DFT results

1. K₂EuMgSb₂ (Pmc2₁): r2SCAN+rVV10 size of the spin moment per europium atom with spin-orbit interaction included 6.88 Bohr magnetons, total ms (with SOC) 6.98 μB per formula unit
2. Nb₁₀Ge₆B (P-31m): r²SCAN free-carrier plasma energy without interband screening 3.13 eV, minimum unscreened ħω_p over polarizations 3.05 eV, lowest plasmon frequency 20.16 eV, localised surface plasmon Q factor (−ε1/ε2) for 633 nm light 0.05, fraction of incident sunlight absorbed by an opaque specimen 43 %, daylight transmittance of a 10 nm film 24 %
3. Ba₂OsO₅(OH) (Cm): r²SCAN average electron effective mass 2.80 mₑ
4. Sr₅Mo₂N₇ (P-1): r²SCAN effective electron mass at 20° to the b* axis 1.2 mₑ, effective electron mass at 20° to the a* axis 1.8 mₑ, me* at 10° from c 3.3 mₑ
5. Ba₆Mn₅O₁₆ (Cmce): r2SCAN+U bulk modulus divided by modulus of rigidity 2.05, vl 5.28 km/s, shear-wave speed cs 2.87 km/s, average acoustic velocity 3.20 km/s, ΘD 396 K, κph,min 1.1 W/m-K
6. La₂YSb₃ (P-3m1): r2SCAN+rVV10 mean Bader atomic volume of lanthanum 24.2 Å³, mean Bader atomic volume of yttrium 17.4 Å³, mean Bader atomic volume of antimony 44.1 Å³
7. Mg₃V₂O₈ (magnesium orthovanadate) (Cmce): r²SCAN EFG tensor eigenvalue Vzz for V -0.83 ×10²¹ V/m², EFG asymmetry parameter η at the V site 0.95, magnitude of e²qQ/h at the V site 1.04 MHz, highest-frequency V NQR line 0.202 MHz
8. CrRh₄AuGa₂ (P4/mmm): r²SCAN modulus of elasticity in shear 76.4 GPa, Young's modulus 204 GPa, Poisson's ratio 0.34, crystallographic density Dx 11.8 g/cm^3, bulk modulus 206 GPa, universal anisotropic index 1.1
9. Fe2Ni2Ir (C2/m): r²SCAN avg. Bader charge (Fe) 0.54 e, avg. Bader charge (Ni) -0.07 e, avg. Bader charge (Ir) -0.93 e
10. Bi₂AlSe₂BrCl₄ (P-1): r2SCAN+rVV10 E_hull 0.0 meV per atom, E_coh 3.28 eV/atom, crystallographic density Dx 4.94 g/cm^3, formation energy E_f calculated with spin–orbit coupling (SOC) -1.128 eV/atom
11. RaZnAm₂O₅ (I4/mcm): r²SCAN on-site magnetic moment m_Am 5.38 Bohr magnetons
12. WRu₃ (Pmmn): r²SCAN resistivity–mean free path product along the worst axis 10.5 ×10⁻¹⁶ Ω m²